DFT results

ωB97M-V//ωB97X-D3(BJ) run on gaseous ZnCpMe, name: (cyclopentadienyl)(methyl)zinc (remark: the ion is at best metastable) finished: Zn 4s character of the added electron's orbital after structural rearrangement of the anion = 42 %, C 2p character of the added electron's orbital after structural rearrangement of the anion = 20 %, C 2s character of the added electron's orbital after structural rearrangement of the anion = 6 %, excess-electron orbital weight outside the occupied shells of the isolated atoms (rearranged anion) = 32 %, root-mean-square (RMS) radius of the attached electron's orbital in the structurally rearranged anion = 2.6 Å